We ran HSE06+BSE on lanthanum zirconate (space group C2/m, #12) (-3% biaxial strain in the (001) plane) and found that its n$_{BSE}$(589 nm) is 1.990.

When C$_4$H$_{10}$N$_4$O$_2$ (space group P$\bar{1}$, #2) (at 2 GPa) is calculated with HSE06+BSE, the n$_{BSE}$(589 nm) is 1.740.

When cadmium aluminate (space group P2$_1$/m, #11) is calculated with HSE06+BSE, the n$_{BSE}$(589 nm) is 1.894.

We ran HSE06+BSE on barium zirconate (space group I4/mcm, #140) and found that its n$_{BSE}$(589 nm) is 2.237.

We ran HSE06+BSE on LiZrNO (space group Pmmn, #59) and found that its n$_{BSE}$(589 nm) is 2.621.

When Ge$_2$H$_4$O$_2$SSe (space group Pc, #7) (at 3 GPa) is calculated with HSE06+BSE, the n$_{BSE}$(589 nm) is 2.392.

When Ga$_2$SiO$_5$ (space group Pnma, #62) is calculated with HSE06+BSE, the n$_{BSE}$(589 nm) is 1.810.

We ran HSE06+BSE on SrNa2S2 (space group I4/mmm) and found that its n$_{BSE}$(589 nm) is 2.483.